Computed values

Calculations on tetragonal Ru5 Si4 Zn1 [P4/mmm, No. 123] with r²SCAN yield a minimum ruthenium–silicon bond distance d_min of 2.42 angstrom and a minimum ruthenium–zinc bond distance d_min of 2.65 angstrom.
With r²SCAN, we obtain for orthorhombic Ag1 Ga4 Pd1 Sc2 [Amm2, No. 38] a smallest gallium–gallium separation d_min of 2.53 angstrom, a minimum palladium–gallium bond distance d_min of 2.56 angstrom, a minimum silver–gallium bond distance d_min of 2.60 angstrom, a minimum scandium–palladium bond distance d_min of 2.84 angstrom and a minimum scandium–silver bond distance d_min of 2.87 angstrom.
With r²SCAN+rVV10, we obtain for cubic F4 Ge1 [I-43m, No. 217] a minimum germanium–fluorine bond distance d_min of 1.69 angstrom.
With r²SCAN, we obtain for orthorhombic Dy2 Eu1 S4 [Pnma, No. 62] a minimum dysprosium–sulfur bond distance d_min of 2.67 angstrom and a minimum europium–sulfur bond distance d_min of 3.04 angstrom.
With r²SCAN+U, we obtain for monoclinic Cu1 Ir1 O6 Ta1 [Pc, No. 7] a minimum iridium–oxygen bond distance d_min of 1.88 angstrom, a minimum tantalum–oxygen bond distance d_min of 1.93 angstrom and a minimum copper–oxygen bond distance d_min of 1.98 angstrom.
With r²SCAN, we obtain for hexagonal Ba3 Mo1 O9 Rh2 [P63/mmc, No. 194] a minimum molybdenum–oxygen bond distance d_min of 1.92 angstrom, a minimum rhodium–oxygen bond distance d_min of 2.02 angstrom and a minimum barium–oxygen bond distance d_min of 2.83 angstrom.
With r²SCAN, we obtain for tetragonal Al1 Tc2 [I4/mmm, No. 139] a smallest technetium–technetium separation d_min of 2.59 angstrom and a minimum technetium–aluminum bond distance d_min of 2.64 angstrom.
With r²SCAN+rVV10, we obtain for monoclinic C12H16Cl2CuN8 [C2/c, No. 15] a minimum nitrogen–hydrogen bond distance d_min of 1.02 angstrom, a minimum carbon–hydrogen bond distance d_min of 1.07 angstrom, a minimum carbon–nitrogen bond distance d_min of 1.33 angstrom, a minimum copper–nitrogen bond distance d_min of 1.98 angstrom and a minimum hydrogen–chlorine bond distance d_min of 2.25 angstrom.
With r²SCAN+rVV10, we obtain for monoclinic Al1 Ga2 In1 Se6 [C2/c, No. 15] a minimum gallium–selenium bond distance d_min of 2.37 angstrom, a minimum aluminum–selenium bond distance d_min of 2.53 angstrom and a minimum indium–selenium bond distance d_min of 2.68 angstrom.
With r²SCAN+rVV10, we obtain for monoclinic Cd2 Rb2 S4 Sr1 [C2/m, No. 12] a minimum cadmium–sulfur bond distance d_min of 2.46 angstrom, a minimum strontium–sulfur bond distance d_min of 2.95 angstrom and a minimum rubidium–sulfur bond distance d_min of 3.43 angstrom.
With r²SCAN, we obtain for orthorhombic Co1 Cu1 Ge2 Ni1 [Pmma, No. 51] a minimum nickel–germanium bond distance d_min of 2.38 angstrom, a minimum cobalt–germanium bond distance d_min of 2.40 angstrom and a smallest copper–copper separation d_min of 2.50 angstrom.
Calculations on orthorhombic Ag2 Br2 Hg1 Se1 [Cmc21, No. 36] with r²SCAN+rVV10 yield a minimum mercury–selenium bond distance d_min of 2.50 angstrom, a minimum silver–selenium bond distance d_min of 2.66 angstrom and a minimum silver–bromine bond distance d_min of 2.69 angstrom.
With r²SCAN+rVV10, we obtain for monoclinic Se3 V1 [P21/m, No. 11] a smallest selenium–selenium separation d_min of 2.28 angstrom and a minimum vanadium–selenium bond distance d_min of 2.54 angstrom.
Calculations on rhombohedral Al9 Ca1 Sr4 [R-3m, No. 166] with r²SCAN yield a smallest aluminum–aluminum separation d_min of 2.69 angstrom, a minimum strontium–aluminum bond distance d_min of 3.24 angstrom and a minimum calcium–aluminum bond distance d_min of 3.68 angstrom.
With r²SCAN+rVV10, we obtain for LiPbBiBr6 [P-31c] a minimum lithium–bromine bond distance d_min of 2.73 angstrom, a minimum bismuth–bromine bond distance d_min of 2.86 angstrom and a minimum lead–bromine bond distance d_min of 3.02 angstrom.
Calculations on cubic Bi2 Na1 O11 Sb3 [Pn-3, No. 201] with r²SCAN yield a minimum antimony–oxygen bond distance d_min of 1.96 angstrom, a minimum bismuth–oxygen bond distance d_min of 2.20 angstrom and a minimum sodium–oxygen bond distance d_min of 2.44 angstrom.
Calculations on Fe5Zn2Al [I4/mmm] with r²SCAN yield a minimum iron–aluminum bond distance d_min of 2.53 angstrom, a smallest iron–iron separation d_min of 2.53 angstrom and a smallest zinc–zinc separation d_min of 2.53 angstrom.
With r²SCAN, we obtain for monoclinic Ca3 Cu3 Zn1 [C2/m, No. 12] a smallest copper–copper separation d_min of 2.43 angstrom, a minimum copper–zinc bond distance d_min of 2.50 angstrom and a minimum calcium–copper bond distance d_min of 2.98 angstrom.
Calculations on tetragonal Al4 Pd1 Sc5 [P4/mmm, No. 123] with r²SCAN yield a minimum scandium–palladium bond distance d_min of 2.86 angstrom and a minimum scandium–aluminum bond distance d_min of 2.92 angstrom.
With r²SCAN, we obtain for orthorhombic Nb4 Si5 V2 [Ibam, No. 72] a minimum vanadium–silicon bond distance d_min of 2.47 angstrom, a smallest silicon–silicon separation d_min of 2.49 angstrom and a minimum niobium–silicon bond distance d_min of 2.50 angstrom.
With r²SCAN+rVV10, we obtain for orthorhombic La3 Mg1 N1 [Cmmm, No. 65] a minimum lanthanum–nitrogen bond distance d_min of 2.54 angstrom and a smallest magnesium–magnesium separation d_min of 3.37 angstrom.
Calculations on K5RhO4F2 [Amm2] with r²SCAN yield a minimum rhodium–oxygen bond distance d_min of 1.82 angstrom, a minimum potassium–oxygen bond distance d_min of 2.57 angstrom and a minimum potassium–fluorine bond distance d_min of 2.60 angstrom.
With r²SCAN+rVV10, we obtain for tetragonal Br7 Cd2 Rb2 Tl1 [I4/mmm, No. 139] a minimum cadmium–bromine bond distance d_min of 2.68 angstrom, a minimum rubidium–bromine bond distance d_min of 3.38 angstrom and a minimum thallium–bromine bond distance d_min of 3.72 angstrom.
Calculations on orthorhombic Cs1 I3 Li1 Tl1 [Cmcm, No. 63] with r²SCAN+rVV10 yield a minimum lithium–iodine bond distance d_min of 2.76 angstrom, a minimum thallium–iodine bond distance d_min of 3.36 angstrom and a minimum cesium–iodine bond distance d_min of 3.84 angstrom.